At the optB88-vdW level, a 2D sheet of gallium monosulfide (GaS) shows an electron affinity of 3.63 eV.
According to PBEsol, HfZrV2Re2 (Imm2) (superlattice period 1 + 1) has an average volume per atom of 16.4 Å³ per atom.
According to PBEsol, In2GaAs2Sb (P3m1) has a formation energy per atom of -0.13 eV/atom.
At the PBE level, Al2InGaP2As2 (R3m) (superlattice period 2 + 2) shows a hole effective mass (harmonic mean over directions) of 0.236 m_0.
According to rSCAN, Pt2SeSTe2 (P3m1) (superlattice period 1 + 1) has a density of states within about 0.4 eV of the Fermi energy of 0.260 states/eV per atom.
According to PBE, ZnCdTi2C2Se2 (Pmm2) (superlattice period 2 + 2) has a density of states within about 0.4 eV of the Fermi energy of 0.160 states/eV per atom.
According to PBE, SnPbZrRuO6 (R3m) (superlattice period 2 + 2) has a calculated density of 7.396 g/cm3, an average distance from each atom to its closest neighbor of 2.098 Å, a lattice parameter a of 5.762 Å, a c-axis lattice parameter of 28.78 Å, a Pb–neighbour distance averaged over the 3 closest atoms of 2.551 Å and a Sn–neighbour distance averaged over the 3 closest atoms of 2.366 Å.
At the SevenNet-0+D3(BJ) (machine-learned potential) level, AlInGa2SbAs3 (R3m) (2 + 2 superlattice) shows an average volume per atom of 25.6 Å³ per atom.